DFT-LDA predicts that N_O (site 1 of 3) in Si2CO6 in C2, #5 (with 16.7% nitrogen) has a calculated largest eigenvalue gap in the neighborhood of the Fermi level of 4.816 eV and a calculated electronic gap between occupied and empty levels of 0.260 eV.

GGA-PBE predicts that Pt_Ag in AgNi in R-3m, #166 (1 out of 16) has a substitution energy of -0.41 eV.

revTPSS predicts that the (001) surface of SrSi2 in P4332 (6.5 Å film) (remark: doubtful: it includes the strain energy of another functional's geometry) has a surface energy of 0.88 J m⁻².

GGA-PBE gives VTiGe4 in F222, #22 a unit-cell parameter a of 4.973 Å, a unit cell dimension b of 8.548 Å, a length of lattice vector c of 8.743 Å, a D_calc of 6.957 g/cm3, an average nearest-neighbor distance of 2.612 Å and an average nearest-neighbor distance around Ti (CN = 10) of 2.760 Å.

RPBE predicts that the NiCoGe2(010) surface in Pmn21, #31 (16.0 Å thick layer) has a calculated Eg of 0.00 eV.

PBE+D3(BJ) gives Sn2TeSe3 in C2/m a D_calc of 6.186 g/cm3, an average nearest-neighbor distance of 2.769 Å, a unit-cell parameter a of 25.40 Å, a unit cell dimension b of 3.876 Å, a length of lattice vector c of 6.798 Å and a lattice angle β of the conventional cell of 105.0 °.

GGA-PBE predicts that the (001) surface plane of cobalt diarsenide (CoAs2) in P21/c, #14 (5.3 Å thick layer) (remark: doubtful: it includes the strain energy of another functional's geometry) has a surface energy of 0.99 J m⁻².

GGA-PBE predicts that the AgYF4(11-20) surface in R-3m, #166 (7.9 Å thick layer) has an IP of 6.16 eV.

r2SCAN+D3(BJ) gives a 2D slab of tetradymite-type Bi2Se2Te (layer count 3) an E_vac − E_CBM of 4.74 eV.

PET-MAD-S 1.6+D3(BJ) (machine-learned potential) gives the Al2GaAs2P(010) surface in Cm, #8 (4.0 Å thick layer) a surface energy of 0.81 J m⁻².

HSE06 hybrid DFT gives N_i⁰ in Sc2Ga5InN8 in P-42m, #111 (supercell size: 32 atoms) a calculated largest eigenvalue gap in the neighborhood of the Fermi level of 2.063 eV, a calculated electronic gap between occupied and empty levels of 2.063 eV, a total spin magnetic moment of the cell of 1 μ_B and a highest spin moment of any atom of 0.213 μ_B.

GGA-PBE predicts that the AlSc2N3(100) surface in Cmc21, #36 (16.0 Å thick layer) (remark: doubtful: it includes the strain energy of another functional's geometry) has a surface energy of 1.51 J m⁻².

BLYP predicts that the BC8 germanium(110) surface (7.4 Å layer with hydrogen surface passivation) (remark: doubtful: it includes the strain energy of another functional's geometry) has a surface energy referenced to the bulk and molecular H2 of 0.319 J m⁻².

GGA-PBEsol predicts that a neutral Ni-on-Pd antisite in PdNiGe in P4/nmm (24-atom cell, from the pure elements) has an E_f of 0.76 eV.

GGA-PBEsol gives aluminium diboride (AlB2) in P6/mmm, #191 a unit-cell parameter a of 3.001 Å, a length of lattice vector c of 3.259 Å, a D_calc of 3.174 g/cm3, an average nearest-neighbor distance of 1.948 Å and a shortest interatomic distance of 1.733 Å. In experiments on it, a = 3.006, c = 3.247 Å (AlB2 type) and the density is 3.19 g/cm³ (298 K).

GGA-PBE gives Zn substituting for Bi in a sheet of BiOBr (1 in 8) an electron work function of 7.48 eV.

r2SCAN meta-GGA gives Sr substituting for La (8-fold site) in La5Pb3 in P63/mcm (1 in 20) a unit-cell parameter a of 9.585 Å, a length of lattice vector c of 7.174 Å, an average distance from the impurity site to the 8 nearest atoms of 3.524 Å and a volume change per atom of 0.415 %.

GGA-PBE gives LiF in I4/mmm (under +0.5% of biaxial strain in the (001) plane) a unit-cell parameter a of 2.885 Å and a length of lattice vector c of 4.051 Å.

PET-MAD-S 1.6 (machine-learned potential) predicts that Ta2NbN3 in P-62m has a formation enthalpy of -1.31 eV/atom.

SevenNet-0 (machine-learned potential) gives the BiInAuNi2(11-20) surface in P3m1, #156 (6.5 Å thick layer) a surface energy of 0.77 J m⁻².

PBE+D3(BJ) predicts that V_Te⁰ (3-fold site) in scandium sesquitelluride (Sc2Te3) in R-3m, #166 (supercell size: 35 atoms) has an average outward breathing displacement of the defect's nearest neighbours of 0.209 Å and a max. displacement of host atoms of 0.210 Å.

GGA-PBE gives Mn substituting for Al (site 2 of 2) in GaAlN2 in P3m1 (under +2% of biaxial strain in the (0001) plane, 12.5% Mn) a unit-cell parameter a of 3.237 Å, a length of lattice vector c of 10.16 Å, an average distance from the impurity site to the 4 nearest atoms of 1.996 Å and a volume change per atom of -0.105 %.

r2SCAN meta-GGA gives Al5GaN6 in R3, #146 a calculated largest eigenvalue gap in the neighborhood of the Fermi level of 4.402 eV and a calculated electronic gap between occupied and empty levels of 4.402 eV.

GGA-PBEsol predicts that fcc copper has an electronic DOS in a window of about ±0.2 eV centered on the Fermi energy of 0.298 states/eV per atom and a ⟨vF⟩ of 10.94 10⁵ m/s.